First-principles data

We ran HSE on K4Li2WNiAs4 (I222) and found that its computed least direct gap is 1.26 eV.
When AgAsNaSb (Pna2<sub>1</sub>, no. 33) is calculated with HSE, the computed least direct gap is 1.09 eV, the density is 5.38 g/cm³ and the energy above competing phases is 33 meV/atom.
When Mg2CdAs2 (Ibca) is calculated with HSE, the computed least direct gap is 1.42 eV.
When the magnesium manganese sulfide MgMn<sub>4</sub>S<sub>5</sub> (R-3m, no. 166) is calculated with HSE, the computed least direct gap is 3.16 eV.